Calculated properties

DD-r²SCAN + one-dimensional multiphonon theory with HSE06 coupling predicts that P on C's site next to a vacancy of C in 4H-SiC (P63mc) (on the hexagonal site of C and the quasi-cubic site of C, net spin 1 μB at charge +2 and 0 μB at charge +1, in a metastable form at charge +2) (remark: such values missed their lab check badly, and real capture can be far faster) has a direct multiphonon hole capture cross-section at room temperature, charge state +1 of 3.4e-18 cm².
DD-r²SCAN + one-dimensional multiphonon theory with HSE06 coupling predicts that Al on Si's site next to interstitial C in diamond cubic Si (Fd-3m) (net spin 1 μB at charge 0 and 0 μB at charge -1, in a metastable form at charge -1) (remark: such values missed their lab check badly, and real capture can be far faster) has a σ_n (direct multiphonon, 300 K, q = 0) of 2.7e-15 cm².